DFT results

Formula	Symmetry	Theory	Result
Co3Se4O10Cl2	C2/m	r2SCAN+U	electrons per atom (filled shells, O 2p) 4.8; band centre from the valence band top (filled shells, O 2p) -3.26 eV
TlGeI3	Pnma	r2SCAN+rVV10	energy above hull 0.0 meV/atom; cohesive energy 2.64 eV/atom; density 6.09 g/cm³; formation energy with spin-orbit coupling -0.440 eV/atom
MgZnSeS	R3m	hybrid DFT (HSE06)	calculated band gap 3.03 eV
KCe2Cl6	C2/c	r2SCAN+U	energy of formation -2.55 eV per atom
TiWO4	P2/m	r2SCAN+U	calculated band gap 0.80 eV
TiWSi	Pnma	DFT (r2SCAN)	field gradient Vzz (Si) -2.47 ×10²¹ V/m²; field gradient's asymmetry (Si) 0.26
RbAuPuS3	Cmcm	hybrid DFT (HSE06)	calculated band gap 1.35 eV
FrCaBiCl6	P312	r2SCAN shifted to the HSE06 gap with spin–orbit coupling	refractive index at 589 nm (across c) 1.82; refractive index at 589 nm (along c) 1.81
PaSc2Co2	Immm	DFT (r2SCAN)	mean Bader charge (Pa) 0.18 e; mean Bader charge (Sc) 1.41 e; mean Bader charge (Co) -1.50 e
Mg2AgAu3	C2/m	DFT (r2SCAN)	mean Bader charge (Mg) 1.60 e; mean Bader charge (Ag) -0.64 e; mean Bader charge (Au) -0.86 e
Cu6OF11	P1	DFT (r2SCAN)	nearest neighbours (Cu–O) 1.84 Å; nearest neighbours (Cu–F) 1.88 Å
BaMg2F7	Cmmm	DFT (r2SCAN)	mean Bader basin volume (Ba) 23.7 Å³; mean Bader basin volume (Mg) 4.5 Å³; mean Bader basin volume (F) 13.9 Å³
Cs3Mn3V4O16	P-1	r2SCAN+U shifted to the HSE06 gap	refractive index at 589 nm (at 13° from b) 1.90; refractive index at 589 nm (at 40° from c) 2.03; refractive index at 589 nm (at 38° from a) 2.05
stannite Cu2CdGeSe4	-	GW (G₀W₀@HSE06)	quasiparticle weight at valence top 0.74; quasiparticle weight at conduction bottom 0.78
Tb3Ga5	Pnma	DFT (r2SCAN)	volume 21.1 Å³ per atom
CaLa5Al3	P6_3/mcm	DFT (r2SCAN)	permittivity at 633 nm (ε1) -6.3; permittivity at 633 nm (ε2) 24